{"formula": "hexagonal VSe2", "sg": "P-6m2, No. 187", "xc": "r2SCAN+rVV10", "calculated VBM–CBM gap [eV]": 0.28}